| Compound | Space group | Functional | Result |
|---|---|---|---|
| CoAu$_{2}$CuSn$_{4}$ | P2/m | SevenNet-l3i5 (machine-learned potential) | modulus of rigidity (Hill average) 20.41 GPa; isotropic Young's modulus in the Voigt–Reuss–Hill (VRH) scheme 56.55 GPa; Poisson's ratio (Voigt–Reuss–Hill average) 0.385; polycrystalline longitudinal elastic wave velocity v$_{l}$ 3.314 km s⁻¹; S-wave velocity of the polycrystalline material 1.432 km s⁻¹; Debye temperature from elastic constants 175.5 K |
| barium orthotitanate | I4/mmm | rigid-ion Morse (force field) | modulus of rigidity (Hill average) 44.89 GPa; isotropic Young's modulus in the Voigt–Reuss–Hill (VRH) scheme 117.4 GPa; single-crystal elastic constant C11 149.3 GPa; single-crystal elastic constant C12 75.44 GPa; single-crystal elastic constant C13 71.98 GPa; single-crystal elastic constant C33 182.2 GPa |